gas-phase reaction YCp3(OMe2) → YCp3 + Me2O; PBE0-D3(BJ); Y-O bond distance to the departing ligand in the reactant complex 2.550 Å; summed Wiberg-Mayer bond order to the departing ligand 0.24; relaxed force constant of the dissociating bond 36 N/m; sum of Bader atomic charges over the leaving ligand in the reactant 0.01 e; D$_e$ (frozen fragment geometries) 74 kJ/mol